Computed values

| Crystal | Symmetry | System | Functional | Remark | Result | measured |
|---|---|---|---|---|---|---|
| antiperovskite Mn4N | Pm-3m | - | DFT-PBEsol | without LO-TO splitting | ω_max(Γ) 652 cm^-1 | - |
| La₄P₃Sb | Cmmm, #65 | at the lattice parameters of Y₄P₃Sb | DFT-r2SCAN | - | calculated electronic band gap 0.00 eV | - |
| AgEuPd₂Pt₂ | Imm2, #44 | - | DFT-PBEsol | - | lowest q = 0 optical phonon frequency ν_opt (minus sign if imaginary) 59.42 cm^-1 | - |
| AsGa₃InN₃ | Cm, #8 | (010) biaxial strain, ε = +3% | PET-OMat-S (machine-learned potential) | without LO-TO splitting | ω_max(Γ) 537 cm^-1 | - |
| Cu₂Zr₃ | I4/mmm, #139 | - | SevenNet-l3i5 (machine-learned potential) | - | elastic stiffness coefficient c44 37.82 GPa; VRH Poisson's ratio 0.342; aggregate compressional wave velocity VP 4.325 km s⁻¹; polycrystalline transverse sound velocity 2.118 km s⁻¹; elastic Debye temperature θD 265.9 K | Cu2Zr3 (amorphous): Debye temperature = 180 K |
| Ca₂HfN₄Zr | P2/m, #10 | - | DFT-PBEsol | - | compression modulus 178 GPa | - |
| chalcopyrite cadmium tin arsenide | - | (110) biaxial strain, ε = +0.8% | DFT (LDA) | - | energy relative to the unstrained structure 1.185 meV per atom; average in-plane normal stress (+ tensile, − compressive) 0.863 GPa | - |
| Al₂Te₅ | Cmc2₁, #36 | - | PET-OMAD-S+D3(BJ) (machine-learned potential) | - | lowest q = 0 optical phonon frequency ν_opt (minus sign if imaginary) 26.63 cm^-1 | - |